DFT results

r2SCAN predicts that IK2O6Sc (space group #225) has a density of 4.52 g/cm³, an energy above competing phases of -41 meV/atom and a cohesive energy of 4.23 eV/atom.
r2SCAN+U+rVV10 predicts that Mg2MnSnO6 (space group R3) has a density of 5.17 g/cm³ and an energy above competing phases of 58 meV/atom.